[r2SCAN+rVV10] orthorhombic La1 Se3 Y1 [Pmmn, #59]: volume per atom = 26.8 Å³/atom
[DFT-r2SCAN] orthorhombic Al1 Fe2 [Pnma, #62]: first-neighbor distance r(Fe–Al) = 2.44 Å, smallest iron–iron separation d_min = 2.48 Å